Computed values

the gas-phase reaction NiCl2(PMe3)2 → NiCl(PMe3)2 + Cl by PBE0-D3(BJ) (remark: a ground state's spin is unsure) => bond strength as the dissociation enthalpy at T = 298 K 324.7 kJ/mol, entropy change of the reaction at 298 K and 1 bar 167 J/(mol K)
Mo(110) (clean surface), surface Mo atom (bonded to H and 10 Mo, and to Si of the adsorbate; 0.1 Å above the adsorbate-free surface's top heavy atom) beside reacted SiH2Cl2 (split into SiH2 (on Mo) and 2 × Cl (on Mo)), adsorbed at a surface density of 0.89 × 10¹⁴ per cm² by r2SCAN on r2SCAN+rVV10 geometries (remark: other products may be lower) => ground-state q_Bader(Mo) 0.22 e, net Bader charge of the core-ionized molybdenum atom, core-hole charge included -0.27 e
amorphous Al2O3 on amorphous In3GaZn2O8, added F atom (bonded to 3 In at 2.20 to 2.27 Å; 6.8 Å into the amorphous In3GaZn2O8 from the interface) at an O vacancy with added 2 F (charge 0; 6.6 Å into the amorphous In3GaZn2O8 from the interface) in a stack by HSE06 (remark: one small model of the interface; includes a wider rearrangement of the stack) => ground-state intrinsic atomic orbital (IAO) charge on the fluorine atom -0.50 e
BiPdTe (P213, No. 198), DFT-r2SCAN optimised crystal structure by LAK (remark: without dispersion, so weakly bound layers or chains may lie too far apart) => ρλ at constant λ 21.9 ×10⁻¹⁶ Ω m²
polar orthorhombic (Pca21) Hf0.5Zr0.5O2 with Sc on 6.25% of the cation sites and compensating vacancies on 1.56% of the O sites, ε = -2% (biaxial), (001) film, Hf15Zr15Sc2O63 SQS supercell, uniform P reversal along the tetragonal-mediated path by r2SCAN+rVV10 => volume per cation at the transition state 32.55 Å3, calculated band-gap energy (at the transition state) 4.35 eV
dissociative electron attachment to gas-phase IrOBr2 yielding O⁻ and IrBr2 by r2SCAN-D4//ωB97X-D3(BJ) (remark: not checked against measurements) => thermochemical threshold at 0 K 3.20 eV
fragmentation SiHOCH3(a) → CH3O(a) + SiH(a) on (210)-oriented HfSi with silicon termination (axis convention b < c < a) by rev-vdW-DF2 => breaking O-Si bond distance at the TS 2.50 angstrom, magnitude of the TS imaginary frequency with the slab atoms held fixed 103 cm^-1, q_ads(TS), net Bader charge -0.72 e, change in forward activation energy on including zero-point energy -0.04 eV
amorphous phase of In-Ga-Zn-O with 2:1:2 cation stoichiometry, O atom (neighbours Zn at 2.05 Å (which has 4 O), In at 2.16 Å (5 O), In at 2.32 Å (5 O), In at 2.32 Å (5 O)), pristine, quenched model 1, 1 eV broadening, energies calibrated against the measured ZnO peak by LAK with a full core hole on r2SCAN geometries (remark: not checked against measurements; a learned potential made the glass) => cross section at the 1st of 5 maxima in the O K-edge NEXAFS spectrum 1.07 Mb, σ_peak (O K-edge, 2nd of 5 peaks) 0.53 Mb, O K-edge XANES peak cross-section (peak 3 of 5) 0.57 Mb, photoabsorption cross-section σ at O K-edge peak 4 of 5 0.57 Mb, photoabsorption cross-section σ at O K-edge peak 5 of 5 0.44 Mb
the gas-phase dissociation MoO2(OMe)⁺ → MoO2 + OCH3⁺ (rearranged) by ωB97M-V//ωB97X-D3(BJ) (remark: not checked against measurements) => E_diss at 0 K 2.85 eV
H-covered In0.5Ga0.5P(001)-2×2, reaction In(CH3)3(g) + H* → In(CH3)2* + CH4(g) (exchange with a surface group; the molecule's C atom bonds to the surface group's H atom, and the rest of the molecule stays on the surface) at a surface P atom, one H adsorbed on each dimer, 1.28 nm² slab cell by RPBE//r2SCAN+rVV10 (remark: not checked against measurements; one random arrangement of the alloy) => activation barrier relative to the adsorbed state 0.58 eV, ΔE_TS with reactants at infinite separation as reference 0.63 eV, backward barrier from the adsorbed products 1.30 eV, maximum uphill energy along the full pathway through desorption, from any state to any later one 0.63 eV
ordered Hf0.5Zr0.5O2 (Pc, No. 7), (V_Zr–F_O) defect complex, polar orthorhombic, layer-by-layer Hf/Zr ordering on (001), defect charge -3, O site (nearest neighbors: 2 Zr at 2.04–2.16 Å, 1 Hf at 2.13 Å) by r2SCAN (remark: such values missed their lab check, which had only other elements; the frozen core may make Hf's shifts 10 to 20% too large) => Hf 4f binding energy shift relative to defect-free bulk in the initial-state approximation (single atom 2.8 Å from the defect centre) -0.18 eV, Hf 4f binding energy shift relative to defect-free bulk in the initial-state approximation (single atom 4.1 Å from the defect centre) -0.73 eV
amorphous phase of In-Ga-Zn-O with 1:1:4 cation stoichiometry, Zn atom (bonded to 4 O; 3.55 Å from the defect) at interstitial H (charge -1; as H on metal; nearest metals Ga at 1.6 Å, In at 2.2 Å, Zn at 2.5 Å, In at 3.4 Å and Ga at 3.5 Å) by r2SCAN (remark: not checked against measurements; a learned potential made the glass; usually not the lowest form at this charge; includes a lasting rearrangement of the glass; without the cell's charged background, about 0.2 eV higher per unit of positive charge; with the core hole its sign may differ) => Zn 1s binding energy shift without final-state effects, relative to the Zn average in the defect-free film 0.08 eV, initial-state zinc 1s core-electron binding energy minus that of the same atom without the defect 0.04 eV
La-doped wurtzite Al0.75Sc0.25N with La on 8.33% of cation sites, (0001) film, 0% biaxial strain, one Al32Sc12La4N48 SQS by r2SCAN+rVV10 => mean basal-plane Born effective charge of Al (⊥ c) 2.64 e, average cc component of the Born effective charge tensor of Al 2.75 e, mean basal-plane Born effective charge of La (⊥ c) 3.81 e, average cc component of the Born effective charge tensor of La 3.82 e, mean basal-plane Born effective charge of Sc (⊥ c) 3.07 e, average cc component of the Born effective charge tensor of Sc 3.33 e
zinc blende Ge0.5Si0.5 (F-43m, No. 216), W_Ge defect, ordered supercell, q = 0, 2 unpaired spins by HSE06 (partly with r2SCAN force constants) + T-matrix and Boltzmann transport (remark: the same calculation in r2SCAN missed its lab check; leaves out scattering by the defect's spin or reorientation; from a small supercell, whose images affect the defect strongly; the real, disordered material conducts heat much less well) => 300 K lattice thermal conductivity at a defect density of 1E17 cm-3 131 W/(m·K), lattice thermal conductivity (LTC) with 1 × 10^18 defects/cm^3 at room temperature 122 W/(m·K), phonon thermal conductivity at room temperature and a defect density of 1 × 10¹⁹ cm⁻³ 89.4 W/(m·K), lattice thermal conductivity at room temperature for a defect concentration of 1 × 10²⁰ cm⁻³ 42.2 W/(m·K), 300 K lattice thermal conductivity at a defect density of 1E21 cm-3 14.6 W/(m·K)
gas-phase reaction Hf(NMe2)3(NEtMe) → HfH(NMe2)3 + MeN=CHMe by PBE0-D3(BJ) => magnitude of the imaginary vibrational frequency at the first-order saddle point 196 cm^-1, transition-state C-H bond length (bond being broken) 2.178 angstrom, transition-state Hf-N bond length (bond being broken) 2.387 angstrom, d(Hf-H) of the forming bond in the transition state 1.942 angstrom
aluminium nitride, Zn_Al defect, charge state -1, free-carrier scattering neglected, defect concentration 1 × 10²⁰ cm⁻³, directionally averaged by PBEsol (partly with r2SCAN force constants) + T-matrix and Boltzmann transport (remark: the same calculation in r2SCAN missed its lab check on dopants that give free carriers) => lattice thermal conductivity at room temperature with defect scattering from the mass difference only 185 W/(m·K)